r2SCAN+rVV10 gives the reaction MoF6 → MoF5* + F* (dissociative adsorption) on pristine TiN(100) surface (1.16 nm² cell) (remark: its electronic state is in doubt; the path was followed in a higher electronic state) a zero-point correction to the reaction energy (from the separated reactants to the product) of 0.00 eV.

r2SCAN+rVV10 predicts that the etch step (*Cl)2(*N)AlCl → the surface without it + AlCl3(g) (AlCl3 leaving; once the site has reacted with 3 Cl2) on pristine AlN(10-10) surface (0.93 nm² cell) has a zero-point correction to the reaction energy (to the separated products) of -0.01 eV.

r2SCAN+rVV10 predicts that the reaction GaCl3(g) → GaCl2* + Cl* (dissociative adsorption) at two neighbouring atoms of a step's edge (bare Si and bare Si) on 2×1-reconstructed Si(001) with unrebonded SB steps, otherwise H-terminated (4.73 nm² cell) has a zero-point correction to the reaction energy (from the separated reactants to the product) of 0.04 eV.

r2SCAN+rVV10 gives the etch step HF(g) → F (on 1 Al) + H (on 1 O) (HF splitting its H-F bond, starting over Al and O) on Al2O3(1-102) (α phase, clean surface) (1.22 nm² cell) a zero-point correction to the reaction energy (from the separated reactants to the product) of 0.12 eV.

r2SCAN+rVV10 predicts that the etch step *AlF + *F → AlF2(g) (the Al is an adatom, and takes F from the terrace) on RuAl(110) with 9.0 F per square nanometre adsorbed on its terrace (1.00 nm² cell) (remark: its electronic state is in doubt; r2SCAN+rVV10's magnetism here may be an artefact; the open-shell product is less sure) has a zero-point correction to the reaction energy (to the separated products) of -0.04 eV.

r2SCAN+rVV10 predicts that the reaction SiCl2(g) → SiCl2* (addition to dangling bonds; the Si atom bridges the two sites) at two neighbouring top atoms (bare C and bare C) on 4H-SiC(000-1) with H on all other sites (0.98 nm² cell) has a zero-point correction to the reaction energy (from the separated reactants to the product) of 0.07 eV.

r2SCAN+rVV10 predicts that the reaction B-O + H2 → B-H + H-O of one molecule with one B-O bond in borophosphosilicate glass with three B and two P to 14 Si (modelled as Si28B6P4O75) (at one 1.36 Å bond picked for a low product, with the attacked B bonded to 3 O, and the leaving O to 1 B and 1 Si at an angle of 149° to the bond) (remark: the glass is a bond-switching model; other bonds change too) has a zero-point correction to the reaction energy (from the free gas and the empty glass) of 0.25 eV.

r2SCAN+rVV10 predicts that the etch step SOCl2(g) → Cl (on 1 Si) + SOCl (on 1 N and 1 Si) (SOCl2 breaking its S-Cl bond) on clean β-Si3N4(0001) surface (1.50 nm² cell) (remark: the surface is metastable, as it has a lower form) has a zero-point correction to the reaction energy (from the separated reactants to the product) of 0.07 eV.

r2SCAN+rVV10 predicts that the reaction GeH4(g) → GeH3* + H* (dissociative adsorption) at the two atoms of one dimer (bare Ge and bare Ge) on Cl/Ge(001)-(2×1), Cl-covered everywhere but the reaction site (2.56 nm² cell) (remark: other bonds change too; the product isn't quite the equation's) has a zero-point correction to the reaction energy (from the separated reactants to the product) of -0.03 eV.

r2SCAN+rVV10 predicts that the reaction Mg(C5H5)2(g) → MgC5H5* + C5H5* (dissociative adsorption; MgC5H5 goes to the Ga atom and C5H5 to the N atom) at two bonded surface atoms (bare Ga and bare N) on GaN(11-20) clean surface (1.14 nm² cell) (remark: one fragment hasn't reached its own site) has a zero-point correction to the reaction energy (from the separated reactants to the product) of 0.04 eV.

r2SCAN+rVV10 predicts that the reaction SiCl3* → SiCl2* + Cl* (decomposition of an adsorbed fragment; the group's Cl moves to a surface Si atom that is two bonds from its site, and its Si atom bonds to a surface Ge atom that is two bonds from its site) at the two atoms of one dimer (Si-SiCl3 and Si-Cl) on otherwise clean Si0.5Ge0.5(001)-2×1, strained to the lattice of Si (−2.0%) (2.36 nm² cell) (remark: a state with two lone dangling bonds may have a lower, spin-polarized form; one random arrangement of the alloy; the reference surface relaxed to a lower form) has a zero-point correction to the reaction energy of 0.01 eV.

r2SCAN+rVV10 gives the reaction Si-N + NH3 → Si-NH2 + H-N of one molecule with one Si-N bond in Si28B24N54C8H10 model of amorphous SiBCN with 8 at.% hydrogen (at one 1.75 Å bond picked as typical, with the attacked Si bonded to 4 N, and the leaving N to 3 Si at angles of 99° and 125° to the bond) (remark: the glass is a bond-switching model; this glass's gap and easiest reactions may be those of defects; the attacked bond doesn't fully break; the search may have missed a lower form) a zero-point correction to the reaction energy (from the free gas and the empty glass) of 0.12 eV.

r2SCAN+rVV10 gives the etch step (*O)3Sn(OH) + HF(g) → (*O)3SnF + H2O(g) (HF replacing OH; Sn in place of the reacting Si atom) on α-cristobalite SiO2(101) with 4.9 single silanols per nm² (1.63 nm² cell) a zero-point correction to the reaction energy (from the separated reactants to the separated products) of 0.00 eV.

r2SCAN+rVV10 predicts that the reaction P-O + H2O → P-OH + H-O of one molecule with one P-O bond in phosphosilicate glass (PSG) with P:Si = 1:8 (Si32P4O74 model) (at one 1.58 Å bond picked for a low transition state and for a low product, with the attacked P bonded to 4 O, and the leaving O to 1 P and 1 Si at an angle of 147° to the bond) (remark: the glass is a bond-switching model; other bonds change too) has a zero-point correction to the reaction energy (from the free gas and the empty glass) of 0.11 eV.

r2SCAN+rVV10 predicts that the reaction O-H* + O-Zr(NEtMe)3* → (O)2Zr(NEtMe)2* + HNEtMe (later ligand exchange; following O-H* + Zr(NEtMe)4 → O-Zr(NEtMe)3* + HNEtMe; the grafted Zr is bonded to two O of the surface) on hydroxylated monoclinic ZrO2(-111) surface with a bridging OH density of 4.5 nm⁻² (1.33 nm² cell) (remark: other bonds change too) has a zero-point correction to the reaction energy (to the separated products) of 0.00 eV.

r2SCAN+rVV10 predicts that the reaction O-H* + InMe3 → O-InMe2* + CH4 (first ligand exchange) on hydroxylated anatase TiO2(001) surface with a terminal OH density of 4.7 nm⁻² (1.28 nm² cell) (remark: other bonds change too) has a zero-point correction to the reaction energy (from the separated reactants to the separated products) of 0.04 eV.

r2SCAN+rVV10 predicts that the etch step *MoOF + *F → MoOF2(g) (the Mo is an adatom, and takes F from the terrace) on Mo(110) + 8.0 F nm⁻² (terrace) (1.12 nm² cell) (remark: other bonds change too; the open-shell product is less sure) has a zero-point correction to the reaction energy (to the separated products) of -0.04 eV.

r2SCAN+rVV10 gives the reaction SiH2(g) + H* → SiH3* (insertion in a surface bond) at a surface Si atom on H-passivated Si0.75Ge0.25(001)-(2×1) strained to the Si lattice constant (−1.0%) (2.36 nm² cell) (remark: a structure isn't fully relaxed; one random arrangement of the alloy) a zero-point correction to the reaction energy (from the separated reactants to the product) of 0.15 eV.

r2SCAN+rVV10 gives the reaction SiH3CH3(g) → SiH2CH3* + H* (dissociative adsorption; SiH2CH3 goes to the Ga atom and H to the Ge atom) at the two atoms of one dimer (bare Ge and bare Ga) on unpassivated, adsorbate-free Ge(001) surface, 2×1 (2.56 nm² cell) (remark: one fragment hasn't reached its own site; other bonds change too) a zero-point correction to the reaction energy (from the separated reactants to the product) of 0.00 eV.

r2SCAN+rVV10 gives the ligand transfer F* + SiCl4 → Cl* + SiFCl3, which hands Cl to a top Hf atom (originally bonded to 5 F and 3 O; already with 2 Cl in place of as many F; already 2.8 Å from its original site) on fluorinated monoclinic HfO2(-111), with 18.3 F per nm² (1.31 nm² cell) (remark: other bonds change too; the starting surface has a lower form; the surface is metastable, as it has a lower form) a zero-point correction to the reaction energy (from the separated reactants to the separated products) of 0.00 eV.

r2SCAN+rVV10 predicts that the reaction OH* + aniline → NHPh* + H2O (surface group's replacement) on hydroxylated bixbyite In2O3(111), with 3.4 bridging OH per nm² (1.78 nm² cell) (remark: the product isn't quite the equation's) has a zero-point correction to the reaction energy (from the separated reactants to the separated products) of -0.08 eV.

r2SCAN+rVV10 gives the reaction Al-O + HF → Al-F + H-O of one molecule with one Al-O bond in Zr2Al2O7 in the amorphous state (at one 1.78 Å bond picked as typical, with the attacked Al bonded to 5 O, and the leaving O to 2 Al and 1 Zr at angles of 95° and 136° to the bond) (remark: a learned potential made the glass; other bonds change too; the molecule falls apart with no barrier; the attacked bond doesn't fully break; includes a lasting rearrangement of the glass) a zero-point correction to the reaction energy (from the free gas and the empty glass) of 0.16 eV.

r2SCAN+rVV10 gives the etch step *WI + *I → WI2(g) (the W is an adatom, and takes I from the terrace) on W(110) + 3.5 I nm⁻² (terrace) (1.13 nm² cell) (remark: another form of the site takes a further ligand with no barrier; the open-shell product is less sure) a zero-point correction to the reaction energy (to the separated products) of -0.04 eV.

r2SCAN+rVV10 gives the etch step *AlCl + *Cl → AlCl2(g) (the Al is an adatom, and takes Cl from the terrace) on Al(111) with 0.9 Cl per nm² on its terrace (1.10 nm² cell) (remark: the open-shell product is less sure) a zero-point correction to the reaction energy (to the separated products) of -0.02 eV.

r2SCAN+rVV10 predicts that the etch step HF(g) → F (on 1 Sn) + H (on 1 O) (HF splitting its H-F bond, starting over Sn and O) on clean (110) facet of rutile-structured SnO2 (1.29 nm² cell) (remark: sensitive to the slab's thickness) has a zero-point correction to the reaction energy (from the separated reactants to the product) of 0.12 eV.

r2SCAN+rVV10 predicts that the ligand transfer F* + AlCl(CH3)2 → CH3* + AlFCl(CH3), which hands CH3 to a top Zr atom (originally bonded to 6 F; already with 2 CH3 in place of as many F) on (100) surface of β-ZrF4 (1.54 nm² cell) (remark: the ligand ends on another atom) has a zero-point correction to the reaction energy (from the separated reactants to the separated products) of 0.01 eV.

r2SCAN+rVV10 predicts that the reaction Si-N + H2O → Si-OH + H-N of one molecule with one Si-N bond in SiN:H (amorphous, H content 20 at.%, model Si44N62H26) (at one 1.76 Å bond picked as typical, with the attacked Si bonded to 4 N, and the leaving N to 3 Si at angles of 120° and 122° to the bond) (remark: the glass is a bond-switching model; other bonds change too; the attacked bond doesn't fully break) has a zero-point correction to the reaction energy (from the free gas and the empty glass) of 0.16 eV.

r2SCAN+rVV10 predicts that the reaction Y-O + HF → Y-F + H-O of one molecule with one Y-O bond in Y2Si2O7 in the amorphous state (at one 2.22 Å bond picked as typical, with the attacked Y bonded to 7 O, and the leaving O to 1 Si and 2 Y at angles of 100° and 131° to the bond) (remark: a learned potential made the glass; other bonds change too; the molecule falls apart with no barrier; the attacked bond doesn't fully break) has a zero-point correction to the reaction energy (from the free gas and the empty glass) of 0.13 eV.